Computed values

Calculations on a β-HgCu2I4(101) slab (5.6 Å film) with DFT (PBE) yield a surface energy of 0.06 J/m².
With DFT (PBEsol), we obtain for a (110) slab of PdScSb (about 9 Å thick (on the ordered crystal's own axes), with Cd for the outermost Sb) a density of states within about 0.2 eV of the Fermi level of 0.536 states/eV per atom.